Computed values

PBEsol ΔSCF on r²SCAN geometries gives a Hf atom (bonded to 6 O at 2.00 to 2.31 Å and 1 F at 2.08 Å; bonded to the added F; 3.2 Å into the amorphous HfO2 from the electrode's outer plane) at interstitial F (2.5 Å into the amorphous HfO2 from the electrode's outer plane) in a stack of TiN(001)/a-HfO2/TiN(001) stack with 5.2 extra O atoms per nm² (remark: atoms' shifts narrowly missed their lab check; one small model of the interface; the stack has a lower, rebuilt form; includes a wider rearrangement of the stack; atoms move off their sites; the oxide's binding energies are probably too high) a Fermi-referenced Hf 4f binding energy of the solid minus the vacuum-referenced value for HfF4 gas of -8.92 eV. r²SCAN ΔSCF gives a Hf atom (bonded to 6 O at 2.01 to 2.30 Å and 1 N at 2.26 Å; bonded to the added N; 2.7 Å into the monoclinic HfO2(010) from the electrode's outer plane) at interstitial N (1.7 Å into the monoclinic HfO2(010) from the electrode's outer plane) in a stack of W(110)/monoclinic HfO2(010)/W(110) with an excess of 5.6 O atoms nm⁻² (remark: atoms' shifts narrowly missed their lab check; one small model of the interface; atoms move off their sites; a final state screened by an electron from the metal, up to 1 eV under the poorly screened one; the oxide's binding energies are probably too high) a Fermi-referenced Hf 4f binding energy of the solid minus the vacuum-referenced value for HfF4 gas of -9.28 eV. r²SCAN ΔSCF gives a Hf atom (bonded to 4 O at 1.97 to 2.12 Å and 2 Pt at 2.67 to 3.29 Å; 2.7 Å into the monoclinic HfO2(010) from the electrode's outer plane) in a stack of monoclinic HfO2(010) between Pt(111) electrodes (remark: atoms' shifts narrowly missed their lab check; one small model of the interface; the oxide's binding energies are probably too high) a Fermi-referenced Hf 4f binding energy of the solid minus the vacuum-referenced value for HfF4 gas of -9.17 eV. PBEsol ΔSCF on r²SCAN geometries gives a Hf atom (bonded to 4 O at 1.98 to 2.29 Å, 1 Al at 2.91 Å and 1 Ti at 3.27 Å; 2.6 Å into the monoclinic HfO2(001) from the electrode's outer plane) in a stack of monoclinic-phase HfO2(001) capacitor with Ti3AlC(001) electrodes (remark: atoms' shifts narrowly missed their lab check; one small model of the interface; the stack's own moments are left out; a final state screened by an electron from the metal, up to 1 eV under the poorly screened one; the oxide's binding energies are probably too high) a Fermi-referenced Hf 4f binding energy of the solid minus the vacuum-referenced value for HfF4 gas of -8.84 eV.